First-principles data

We ran r²SCAN on rocksalt cadmium selenide (under an applied pressure of 1 GPa) (remark: without LO-TO splitting) and found that its highest phonon wavenumber at q = 0 (without LO–TO splitting) is 98 1/cm. In the lab, CdSe (wurtzite, P63mc) at ambient pressure shows a zone-centre TO phonon of 172 cm⁻¹ (single crystal, E1).